First-principles data

Q: What does r²SCAN+rVV10 give for the reaction [C2H3O2]* + AlMe2(OiPr) → Me* + [C2H3O2]AlMe(OiPr)* (AlMe2(OiPr) = isopropoxodimethylaluminium) at a full inhibitor layer of acetic acid (bound by AcOH → C2H3O2* + ½ H2; 7.6 per nm²) on bare Ru(0001) (1.57 nm² cell)?
A: The reacting Al···O separation at the transition state is 2.59 angstrom, the reacting Al···C separation at the transition state is 2.40 angstrom, the reacting C···Ru separation at the transition state is 3.33 angstrom and the reacting O···Ru separation at the transition state is 2.44 angstrom.